Calculated properties

We ran r2SCAN + SOC on tetragonal Rb2AgBrCl6 [I4/mmm, no. 139] and found that its r2SCAN+SOC band gap is 0.28 eV. We ran r2SCAN + SOC on Mg2ICl3 [P-3m1] and found that its r2SCAN+SOC band gap is 5.12 eV.